Simulation summary

## SrLi2Ag (Cmcm)
PET-OMat-S (machine-learned potential) results
volume per atom: 26.4 Å³ per atom